First-principles data

underdense amorphous InGaZnO4 of density 5.24 g/cm³, O atom (bonded to 1 In, 1 Ga and 1 Zn; 3.11 Å from the defect) at an O vacancy holding one H (charge -1; as H on metal; the missing O was bonded to 2 Ga and 1 Zn; nearest metals Ga at 1.8 Å, Ga at 1.9 Å, Zn at 2.4 Å, Zn at 3.1 Å and Zn at 3.3 Å)
functional: r2SCAN meta-GGA
remark: such values missed their lab check; a learned potential made the glass; metals trap two of the electrons, and in HSE06 such forms are almost never as stable as charge +1
electric quadrupole coupling constant C_Q of the O-17 nucleus: 5.11 MHz
asymmetry parameter η of the electric field gradient tensor: 0.62